amorphous 5:1:6 indium-gallium-zinc oxide, Zn atom (bonded to 4 O at 1.93 to 2.09 Å), sample 1, generated by quenching, no defect introduced by LAK on r2SCAN geometries (remark: such values missed their lab check; a learned potential made the glass) → quadrupole coupling C_Q of ⁶⁷Zn 10.8 MHz
amorphous 4:2:3 indium-gallium-zinc oxide, Zn atom (bonded to 4 O at 1.91 to 2.13 Å), sample 2, generated by quenching, no defect introduced by LAK on r2SCAN geometries (remark: such values missed their lab check; a learned potential made the glass) → quadrupole coupling C_Q of ⁶⁷Zn 32.7 MHz
a-In-Zn-O (cation ratio In:Zn = 1:3), Zn atom (bonded to 4 O; 2.90 Å from the defect) at an O vacancy holding one H (charge -1; as H on metal; the missing O was bonded to 1 In and 3 Zn; nearest metals Zn at 1.5 Å, Zn at 2.0 Å, Zn at 2.1 Å, In at 2.1 Å and In at 3.5 Å) by HSE06 on r2SCAN geometries (remark: such values missed their lab check; a learned potential made the glass; it may ionize in a larger cell; metals trap two of the electrons, and in HSE06 such forms are almost never as stable as charge +1) → quadrupole coupling C_Q of ⁶⁷Zn 17.6 MHz
a-In-Zn-O (cation ratio In:Zn = 1:1), Zn atom (neighbours O at 1.89, 1.90, 1.98 and 2.37 Å; nearest metal Zn at 2.81 Å; 2.37 Å from the defect) at interstitial H (charge +1; as a hydroxyl; nearest metals Zn at 2.4 Å, Zn at 2.6 Å, In at 2.6 Å, In at 2.8 Å and In at 3.0 Å) by HSE06 on r2SCAN geometries (remark: such values missed their lab check; a learned potential made the glass) → quadrupole coupling C_Q of ⁶⁷Zn 39.7 MHz, field-gradient asymmetry η 0.45
amorphous Ga-Zn oxide (Ga:Zn = 1:2), Zn atom (bonded to 5 O; to 4 O without the defect; 2.45 Å from the defect) at interstitial H (charge -1; as a hydroxyl; nearest metals Zn at 2.3 Å, Zn at 2.4 Å, Ga at 2.6 Å, Ga at 2.6 Å and Ga at 2.9 Å) by r²SCAN (remark: such values missed their lab check; a learned potential made the glass; metals trap two of the electrons, and in HSE06 such forms are almost never as stable as charge +1) → quadrupole coupling C_Q of ⁶⁷Zn 14.5 MHz, field-gradient asymmetry η 0.18
amorphous InGaZnO₄, Zn atom (neighbours O at 1.94, 1.97 and 2.06 Å; nearest metal Zn at 3.19 Å; 1.72 Å from the defect) at an O vacancy (charge +2; the missing O was bonded to 3 In and 1 Zn; nearest metals Zn at 1.7 Å, In at 2.2 Å, In at 2.3 Å, Ga at 3.1 Å and Ga at 3.3 Å) by r²SCAN (remark: such values missed their lab check; a learned potential made the glass; includes a lasting rearrangement of the glass) → quadrupole coupling C_Q of ⁶⁷Zn 40.0 MHz, field-gradient asymmetry η 0.57
amorphous In-Ga-Zn oxide (In:Ga:Zn = 5:1:3), Zn atom (bonded to 4 O; 3.85 Å from the defect) at interstitial H (charge -1; as H on metal; nearest metals In at 1.8 Å, In at 2.1 Å, Zn at 2.3 Å, In at 3.2 Å and In at 3.3 Å) by LAK on r2SCAN geometries (remark: such values missed their lab check; a learned potential made the glass; usually not the lowest form at this charge; includes a lasting rearrangement of the glass; the sign means little, as η is near 1) → quadrupole coupling C_Q of ⁶⁷Zn -42.2 MHz
amorphous 2:2:1 indium-gallium-zinc oxide, Zn atom (bonded to 5 O; 2.46 Å from the defect) at interstitial H (charge -1; as a hydroxyl; nearest metals Zn at 2.5 Å, Ga at 2.5 Å, In at 2.7 Å, Ga at 2.8 Å and Ga at 2.8 Å) by r²SCAN (remark: such values missed their lab check; a learned potential made the glass; metals trap two of the electrons, and in HSE06 such forms are almost never as stable as charge +1) → quadrupole coupling C_Q of ⁶⁷Zn 15.6 MHz, field-gradient asymmetry η 0.33
a-Ga-Zn-O (cation ratio Ga:Zn = 1:1), Zn atom (bonded to 4 O; 3.50 Å from the defect) at an O vacancy holding one H (charge +1; as H on metal; the missing O was bonded to 3 Ga; nearest metals Ga at 1.7 Å, Ga at 2.0 Å, Ga at 2.7 Å, Zn at 3.2 Å and Zn at 3.2 Å) by LAK on r2SCAN geometries (remark: such values missed their lab check; a learned potential made the glass) → quadrupole coupling C_Q of ⁶⁷Zn 16.3 MHz
amorphous 4:1:1 indium-gallium-zinc oxide, Zn atom (bonded to 3 O; to 4 O without the defect; 1.71 Å from the defect) at an O vacancy holding one H (charge -1; as H on metal; the missing O was bonded to 1 In and 2 Ga; nearest metals Zn at 1.7 Å, In at 1.8 Å, In at 2.3 Å, In at 2.4 Å and Ga at 3.5 Å) by r²SCAN (remark: such values missed their lab check; a learned potential made the glass; metals trap two of the electrons, and in HSE06 such forms are almost never as stable as charge +1) → quadrupole coupling C_Q of ⁶⁷Zn -14.8 MHz, field-gradient asymmetry η 0.71
amorphous In-Ga-Zn oxide (In:Ga:Zn = 1:1:2), Zn atom (bonded to 4 O; 3.58 Å from the defect) at an O vacancy (charge 0; the missing O was bonded to 2 In and 2 Zn; nearest metals Zn at 1.7 Å, In at 1.8 Å, In at 2.5 Å, Zn at 2.6 Å and Zn at 3.5 Å) by HSE06 on r2SCAN geometries (remark: such values missed their lab check; a learned potential made the glass; the sign means little, as η is near 1) → quadrupole coupling C_Q of ⁶⁷Zn 20.7 MHz
amorphous 1:2:1 indium-gallium-zinc oxide, Zn atom (bonded to 4 O; 3.44 Å from the defect) at an O vacancy (charge +2; the missing O was bonded to 1 In, 1 Ga and 1 Zn; nearest metals Zn at 2.1 Å, Ga at 2.7 Å, In at 2.9 Å, Zn at 3.4 Å and Ga at 3.5 Å) by r²SCAN (remark: such values missed their lab check; a learned potential made the glass; includes a lasting rearrangement of the glass) → quadrupole coupling C_Q of ⁶⁷Zn 17.4 MHz, field-gradient asymmetry η 0.49
amorphous 3:2:1 indium-gallium-zinc oxide, Zn atom (bonded to 5 O; 3.52 Å from the defect) at an O vacancy holding one H (charge -1; as H on metal; the missing O was bonded to 2 In and 2 Ga; nearest metals Ga at 2.0 Å, In at 2.1 Å, In at 2.2 Å, Ga at 2.2 Å and In at 3.5 Å) by HSE06 on r2SCAN geometries (remark: such values missed their lab check; a learned potential made the glass; metals trap two of the electrons, and in HSE06 such forms are almost never as stable as charge +1) → quadrupole coupling C_Q of ⁶⁷Zn -12.9 MHz
amorphous 1:3:2 indium-gallium-zinc oxide, Zn atom (bonded to 4 O; 2.47 Å from the defect) at interstitial H (charge -1; as a hydroxyl; nearest metals Zn at 2.4 Å, Zn at 2.5 Å, Zn at 2.8 Å, In at 2.9 Å and Ga at 2.9 Å) by LAK on r2SCAN geometries (remark: such values missed their lab check; a learned potential made the glass; metals trap two of the electrons, and in HSE06 such forms are almost never as stable as charge +1) → quadrupole coupling C_Q of ⁶⁷Zn -17.8 MHz
a-In-Zn-O (cation ratio In:Zn = 2:1), Zn atom (bonded to 4 O; 3.45 Å from the defect) at an O vacancy (charge 0; the missing O was bonded to 2 In and 2 Zn; nearest metals In at 1.7 Å, Zn at 2.2 Å, In at 2.4 Å, Zn at 2.6 Å and Zn at 3.3 Å) by HSE06 on r2SCAN geometries (remark: such values missed their lab check; a learned potential made the glass) → quadrupole coupling C_Q of ⁶⁷Zn 33.2 MHz
amorphous In-Ga-Zn oxide (In:Ga:Zn = 2:1:2), Zn atom (bonded to 4 O; 3.64 Å from the defect) at interstitial H (charge -1; as H on metal; nearest metals Zn at 1.6 Å, In at 2.0 Å, Zn at 2.8 Å, Zn at 3.5 Å and Zn at 3.6 Å) by HSE06 on r2SCAN geometries (remark: such values missed their lab check; a learned potential made the glass; usually not the lowest form at this charge) → quadrupole coupling C_Q of ⁶⁷Zn 32.8 MHz